DFT results

compound & symmetry & system & method & remark & result \\
\hline
Rb₂SBr₆ & Fm-3m, No. 225 & - & PBEsol+D3 & doubtful & directional harmonic mean hole mass ⟨1/mh*⟩⁻¹ 0.870 m_0 \\
Na₃Sc₂AlSb₃H₃ & R3, No. 146 & - & r²SCAN & - & directional harmonic mean hole mass ⟨1/mh*⟩⁻¹ 0.838 m_0 \\
LaAl₂LuO₆ & P3m1, No. 156 & - & r²SCAN & - & directional harmonic mean hole mass ⟨1/mh*⟩⁻¹ 1.667 m_0 \\
Al₆PAs₅ & C222, No. 21 & - & PBEsol & - & directional harmonic mean hole mass ⟨1/mh*⟩⁻¹ 0.249 m_0; GH 40.39 GPa; Young's modulus (Voigt–Reuss–Hill average) 102.7 GPa; Voigt-Reuss-Hill Poisson ratio ν_VRH 0.271; Vickers hardness (empirical model) 6.099 GPa \\
MoInO4 & Cmmm & - & r2SCAN+rVV10 & - & directional harmonic mean hole mass ⟨1/mh*⟩⁻¹ 1.439 m_0; max. atomic spin moment ms 0.907 Bohr magnetons \\
ScYS₃ & R3c, No. 161 & - & r2SCAN+D3(BJ)-ATM & - & directional harmonic mean hole mass ⟨1/mh*⟩⁻¹ 0.568 m_0 \\
La₂SeSHF & P-6m2, No. 187 & m/n superlattice, m = 2, n = 2 & PBEsol & - & directional harmonic mean hole mass ⟨1/mh*⟩⁻¹ 1.686 m_0; GH 50.34 GPa; Young's modulus (Voigt–Reuss–Hill average) 126.6 GPa; elastic modulus C11 172.6 GPa; elastic modulus C12 71.06 GPa; elastic modulus C13 49.13 GPa \\
Li₂MgZnN₂ & R3m, No. 160 & - & PBEsol+U & - & directional harmonic mean hole mass ⟨1/mh*⟩⁻¹ 0.437 m_0 \\
Mg₆SiO₈ & Fm-3m, No. 225 & - & PBEsol & - & directional harmonic mean hole mass ⟨1/mh*⟩⁻¹ 2.454 m_0; GH 112.1 GPa; Young's modulus (Voigt–Reuss–Hill average) 269.1 GPa; elastic modulus C11 275.7 GPa; elastic modulus C12 86.58 GPa \\
In2AlAs2Sb & Cm & - & r²SCAN & doubtful & directional harmonic mean hole mass ⟨1/mh*⟩⁻¹ 0.105 m_0 \\
Ba₂MgSb₂ & Cmc2₁, No. 36 & - & r²SCAN & - & directional harmonic mean hole mass ⟨1/mh*⟩⁻¹ 0.390 m_0 \\
Cu₂GaBTe₄ & I-4, No. 82 & - & PBEsol & - & directional harmonic mean hole mass ⟨1/mh*⟩⁻¹ 0.293 m_0; GH 33.25 GPa; Young's modulus (Voigt–Reuss–Hill average) 85.43 GPa; elastic modulus C11 96.32 GPa; elastic modulus C12 50.17 GPa; elastic modulus C13 51.83 GPa \\
Ba2PbS3 & P-3m1 & - & LDA & - & directional harmonic mean hole mass ⟨1/mh*⟩⁻¹ 0.467 m_0 \\
Li₂YSbTe₂Se₂ & P2/m, No. 10 & - & PBEsol & - & directional harmonic mean hole mass ⟨1/mh*⟩⁻¹ 0.240 m_0; GH 23.06 GPa; Young's modulus (Voigt–Reuss–Hill average) 57.53 GPa; highest Gamma-point phonon wavenumber of the calculated cell 308.0 cm⁻¹; Voigt-Reuss-Hill Poisson ratio ν_VRH 0.247; polycrystalline P-wave velocity 3.616 km s⁻¹ \\
Zn5S2SeTe2 & R3m & - & AK13 & - & directional harmonic mean hole mass ⟨1/mh*⟩⁻¹ 0.417 m_0 \\
Mg4GeSe2S3 & Cm & - & r²SCAN & - & directional harmonic mean hole mass ⟨1/mh*⟩⁻¹ 0.182 m_0; highest Gamma-point phonon wavenumber of the calculated cell 284.5 cm⁻¹; enthalpy of mixing ΔH_mix from the I4 end members Mg₄GeS₅ and Mg₄GeSe₅ 9.657 meV/atom \\
Ba6Bi3IBr2 & C2/m & - & TASK & - & directional harmonic mean hole mass ⟨1/mh*⟩⁻¹ 0.861 m_0 \\
LuIn₂GaO₆ & P-6m2, No. 187 & - & PBEsol & doubtful & directional harmonic mean hole mass ⟨1/mh*⟩⁻¹ 1.770 m_0 \\
Rb₂I₂BrCl & P-1, No. 2 & m/n superlattice, m = 2, n = 2 & PBEsol & - & directional harmonic mean hole mass ⟨1/mh*⟩⁻¹ 2.187 m_0; GH 3.98 GPa; Young's modulus (Voigt–Reuss–Hill average) 10.54 GPa; Voigt-Reuss-Hill Poisson ratio ν_VRH 0.323; polycrystalline P-wave velocity 2.068 km s⁻¹; S-wave velocity of the polycrystalline material 1.057 km s⁻¹ \\
AgAuAl₂S₄ & I-4, No. 82 & - & N12 & doubtful & directional harmonic mean hole mass ⟨1/mh*⟩⁻¹ 0.933 m_0 \\
ordered Cd₀.₇₅Zn₀.₂₅Te & R3m, No. 160 & - & LMBJ & - & directional harmonic mean hole mass ⟨1/mh*⟩⁻¹ 0.324 m_0 \\
SrPtO₃ & Cmcm, No. 63 & - & PBEsol & doubtful & directional harmonic mean hole mass ⟨1/mh*⟩⁻¹ 1.746 m_0 \\
Na₃LiCl₂I₂ & C2, No. 5 & - & PBEsol & doubtful & directional harmonic mean hole mass ⟨1/mh*⟩⁻¹ 5.049 m_0 \\
SrLaLiSSe₂ & Cmcm, No. 63 & - & vdW-DF-C09 & - & directional harmonic mean hole mass ⟨1/mh*⟩⁻¹ 0.709 m_0 \\